Computed values

With HSE06+BSE, we obtain for Ba2CdF6 (space group #139) a binding energy of the lowest direct exciton of 1.246 eV, an energy of the lowest bright exciton of 5.885 eV and a refractive index at 589 nm with excitons of 1.633.

With HSE06+BSE, we obtain for CsICl6 (space group R-3) a binding energy of the lowest direct exciton of 1.570 eV, an energy of the lowest bright exciton of 2.237 eV and an onset of strong absorption (10 per μm) of 2.147 eV.

Calculations on YGeTaO6 (space group P312) (-2% biaxial strain in the (0001) plane) with HSE06+BSE yield a binding energy of the lowest direct exciton of 0.687 eV, an energy of the lowest bright exciton of 4.853 eV, an onset of strong absorption (10 per μm) of 4.758 eV, a reflectance at 589 nm of 13.18 % and a refractive index at 589 nm of 2.140.

With HSE06+BSE, we obtain for C2N4Si (space group #224) (+1% biaxial strain parallel to (001)) a binding energy of the lowest direct exciton of 2.049 eV, an energy of the lowest bright exciton of 4.233 eV and a refractive index at 589 nm with excitons of 1.736.

Calculations on iodine trifluoride (space group #2) with HSE06+BSE yield a binding energy of the lowest direct exciton of 2.013 eV.

Calculations on Cs2SnF6 (space group Fm-3m) with G0W0+BSE yield a binding energy of the lowest direct exciton of 2.928 eV, an energy of the lowest bright exciton of 7.920 eV and a refractive index at 589 nm with excitons of 1.451.

When BiVO4 (phase not stated) is measured, the refractive index is 2.45 (at 670 nm, mean index). With HSE06+BSE, we obtain for bismuth vanadate (space group #63) a binding energy of the lowest direct exciton of 0.530 eV, an energy of the lowest bright exciton of 2.805 eV, a reflectance at 589 nm of 17.92 % and a refractive index at 589 nm of 2.468.

When H3LiO2 (C2/m) is measured, the refractive index is 1.46 (monoclinic, at 589 nm, least principal value, 298 K). With HSE06+BSE, we obtain for H3LiO2 (space group #12) a binding energy of the lowest direct exciton of 1.304 eV, an energy of the lowest bright exciton of 5.760 eV and a refractive index at 589 nm with excitons of 1.578.